Calculated properties

A gain peak (mostly the symmetric C-H stretch of CH3 bonded to Si) in the infrared difference spectrum (after less before, reacting groups only, field normal to the surface, 20 cm-1 line width) of the step O-H* + SiMe3(NMe2) → O-SiMe3* + HNMe2 on dried amorphous SiO2 surface exposing strained silicon atoms and bearing 1.4 free OH groups per square nanometer (1.5 nm² cell) was studied in r²SCAN+rVV10 (remark: not checked against measurements; one small patch, and a learned potential made the glass; the product may have lower forms), where its infrared intensity per cell of a single line as high as the gain peak equals 5.8 km/mol.
Within LAK on r²SCAN geometries, an O atom (bonded to 3 In at 2.07 to 2.13 Å) in amorphous InGaZnO4 quenched at 270 K/ps (defect-free, quenched sample 1) (remark: such values missed their lab check; a learned potential made the glass) is found to have a ¹⁷O C_Q of 4.41 MHz.